First-principles data

CH<sub>3</sub>CH<sub>2</sub>OH* → CH<sub>3</sub>CH<sub>2</sub>O* + H* on Ru(0001) with 3.1 Me-amd per nm², 1.59 nm² cell, Me-amd: N,N'-dimethylacetamidinate by r2SCAN+rVV10//rev-vdW-DF2 (remark: the same calculation in rev-vdW-DF2 missed its lab check on clean surfaces' barriers; it binds differently on the clean surface; the clean surface's cell may differ in width) -> change in apparent activation energy relative to the clean surface, both measured from the gas phase 0.31 eV